## V4AuC2S [P-6m2]
r2SCAN meta-GGA results
V 3d partial density of states at the Fermi level per eV per V atom: 1.21
Au 5d partial density of states at the Fermi level per eV per Au atom: 0.29
C 2p partial density of states at the Fermi level per eV per C atom: 0.072
S 3p partial density of states at the Fermi level per eV per S atom: 0.11

## La2Rh4GaSb3 [P-4m2]
r2SCAN meta-GGA results
Sb 5p partial density of states at the Fermi level per eV per Sb atom: 0.33

## Ti8VGa2 [Immm]
r2SCAN meta-GGA results
Ti 3d partial density of states at the Fermi level per eV per Ti atom: 1.09
V 3d partial density of states at the Fermi level per eV per V atom: 0.40
Ga 4s partial density of states at the Fermi level per eV per Ga atom: 0.020
Ga 4p partial density of states at the Fermi level per eV per Ga atom: 0.17

## La4RuGe3 [Pmm2]
r2SCAN meta-GGA results
La 5d partial density of states at the Fermi level per eV per La atom: 0.56
La 4f partial density of states at the Fermi level per eV per La atom: 0.065
Ru 4d partial density of states at the Fermi level per eV per Ru atom: 0.31
Ge 4s partial density of states at the Fermi level per eV per Ge atom: 0.022
Ge 4p partial density of states at the Fermi level per eV per Ge atom: 0.24

## Ba3Pd3Au2 [Cmcm]
r2SCAN meta-GGA results
Ba 5d partial density of states at the Fermi level per eV per Ba atom: 0.39
Pd 4d partial density of states at the Fermi level per eV per Pd atom: 0.23
Au 5d partial density of states at the Fermi level per eV per Au atom: 0.076

## Hf4ZnPN2 [P-6m2]
r2SCAN meta-GGA results
Hf 5d partial density of states at the Fermi level per eV per Hf atom: 0.35
Zn 3d partial density of states at the Fermi level per eV per Zn atom: 0.014
P 3p partial density of states at the Fermi level per eV per P atom: 0.053
N 2p partial density of states at the Fermi level per eV per N atom: 0.043

## NiRh2Pt6 [C2/m]
r2SCAN meta-GGA results
Ni 3d partial density of states at the Fermi level per eV per Ni atom: 0.64
Rh 4d partial density of states at the Fermi level per eV per Rh atom: 1.46
Pt 5d partial density of states at the Fermi level per eV per Pt atom: 0.93

## Sc3NiCu2Al3 [P-62m]
r2SCAN meta-GGA results
Sc 3d partial density of states at the Fermi level per eV per Sc atom: 0.75
Ni 3d partial density of states at the Fermi level per eV per Ni atom: 0.34
Cu 3d partial density of states at the Fermi level per eV per Cu atom: 0.085
Al 3p partial density of states at the Fermi level per eV per Al atom: 0.40

## HgInBr [P4/nmm]
r2SCAN+rVV10 results
Hg 5d partial density of states at the Fermi level per eV per Hg atom: 0.003
In 5s partial density of states at the Fermi level per eV per In atom: 0.005
In 5p partial density of states at the Fermi level per eV per In atom: 0.072
Br 4p partial density of states at the Fermi level per eV per Br atom: 0.017

## Ni3Pt4Al [I4/mmm]
r2SCAN meta-GGA results
Ni 3d partial density of states at the Fermi level per eV per Ni atom: 1.23
Pt 5d partial density of states at the Fermi level per eV per Pt atom: 0.45
Al 3p partial density of states at the Fermi level per eV per Al atom: 0.16

## BaLa2CuS5 [I4/mcm]
r2SCAN meta-GGA results
Ba 5d partial density of states at the Fermi level per eV per Ba atom: 0.058
La 5d partial density of states at the Fermi level per eV per La atom: 0.10
La 4f partial density of states at the Fermi level per eV per La atom: 0.058
Cu 3d partial density of states at the Fermi level per eV per Cu atom: 1.47
S 3p partial density of states at the Fermi level per eV per S atom: 0.62

## Ni15Al4Sn [P4/mmm]
r2SCAN meta-GGA results
Ni 3d partial density of states at the Fermi level per eV per Ni atom: 0.61
Al 3p partial density of states at the Fermi level per eV per Al atom: 0.13
Sn 5s partial density of states at the Fermi level per eV per Sn atom: 0.064
Sn 5p partial density of states at the Fermi level per eV per Sn atom: 0.16